RPBE at r2SCAN's lattice run on alpha-quartz SiO2 (space group P3221), P on Si's site next to interstitial H, charge 0, C1 symmetry, local vibrational mode: the 3rd highest of 6, a bend or wag of H across its bond to P (remark: may lie within the host's longitudinal optical band) finished: vibrational frequency in the harmonic approximation = 1201 cm^-1
r2SCAN+rVV10 run on Si(110) covered with hydrogen except at the reacting site, band of the bend of SiH bonded to three Si (4 modes per cell) at the reacting site before the step SiH2Cl2(g) → SiHCl2* + H* (at two bonded surface atoms (bare Si and bare Si)), slab model with a cell area of 1.3 nm² finished: harmonic band position averaged over modes with intensities as weights = 634 cm^-1, harmonic wavenumber ν̃ of the deuterated analogue (D instead of H) = 471 cm^-1